Calculated properties

ordered Hf₀.₅Zr₀.₅S₂, nanosheet, +2% biaxial strain in its plane; PBEsol; theoretical direct band gap: 1.266 eV
ZrRb₄Se₄ (space group No. 215), +2% biaxial strain in the (110) plane, other dimensions held; HSE06@PBE; theoretical direct band gap: 3.478 eV
vacancy-ordered double perovskite cesium hexachlorostannate (space group No. 225), -2% biaxial strain in the (110) plane; r²SCAN; theoretical direct band gap: 3.065 eV [experiment: unstrained Cs2SnCl6 (vacancy-ordered double perovskite, Fm-3m): band gap 3.9 eV]
GaB3N3As (space group Cm); HSE06@PBE; theoretical direct band gap: 1.305 eV